Computed values

We ran DFT (r2SCAN) on a-Si$_{69}$N$_{24}$H$_{7}$ (2.191 g/cc) (remark: a learned potential made the glass) and found that its dielectric constant κ (static) is 11.408.
We ran DFT (r2SCAN) on a-Si$_{65}$H$_{35}$ (1.802 g/cc) (remark: a learned potential made the glass) and found that its dielectric constant κ (static) is 9.798.
When a-As$_{7}$Sb$_{9}$Se$_{84}$ is calculated with r2SCAN+rVV10 (remark: a learned potential made the glass), the static dielectric constant κ is 12.8.
We ran DFT (r2SCAN) on a-(In$_{2}$O$_{3}$)$_{0.575}$(SnO$_{2}$)$_{0.425}$ (remark: a learned potential made the glass) and found that its dielectric constant κ (static) is 15.872.
We ran DFT (r2SCAN) on a-(In$_{2}$O$_{3}$)$_{0.587}$(WO$_{3}$)$_{0.238}$(SnO$_{2}$)$_{0.175}$ (remark: a learned potential made the glass) and found that its dielectric constant κ (static) is 16.791.
When a-(La$_{2}$O$_{3}$)$_{0.491}$(Al$_{2}$O$_{3}$)$_{0.263}$(HfO$_{2}$)$_{0.246}$ is calculated with DFT (r2SCAN) (remark: a learned potential made the glass), the dielectric constant κ (static) is 19.970.
We ran DFT (r2SCAN) on a-C$_{51}$H$_{49}$ (2.168 g/cc) (remark: a learned potential made the glass) and found that its dielectric constant κ (static) is 4.747.
When a-Ge$_{27}$As$_{29}$Te$_{44}$ is calculated with DFT (r2SCAN) (remark: a learned potential made the glass), the dielectric constant κ (static) is 22.204.
When amorphous Zr84Ti16 oxide is calculated with DFT (r2SCAN) (remark: a learned potential made the glass), the dielectric constant κ (static) is 24.721.
When a-Ge$_{26}$Sb$_{30}$Se$_{44}$ is calculated with DFT (r2SCAN) (remark: a learned potential made the glass), the dielectric constant κ (static) is 24.992.
When a-H$_{40}$C$_{35}$Si$_{25}$ (1.999 g/cc) is calculated with DFT (r2SCAN) (remark: a learned potential made the glass), the dielectric constant κ (static) is 6.617.
When a-Si$_{0.7}$B$_{0.25}$Zr$_{0.05}$O$_{0.662}$N$_{0.809}$ is calculated with DFT (r2SCAN) (remark: a learned potential made the glass), the dielectric constant κ (static) is 6.557.
When a-Si$_{18}$Se$_{31}$S$_{51}$ is calculated with DFT (r2SCAN) (remark: a learned potential made the glass), the dielectric constant κ (static) is 5.083.
When amorphous Ge17S51Te32 is calculated with DFT (r2SCAN) (remark: a learned potential made the glass), the dielectric constant κ (static) is 12.439.
When a-(Ga$_{2}$O$_{3}$)$_{0.739}$(SiO$_{2}$)$_{0.261}$ is calculated with DFT (r2SCAN) (remark: a learned potential made the glass), the dielectric constant κ (static) is 10.721.
We ran DFT (r2SCAN) on a-(SnO$_{2}$)$_{0.66}$(ZnO)$_{0.34}$ (remark: a learned potential made the glass) and found that its dielectric constant κ (static) is 14.705.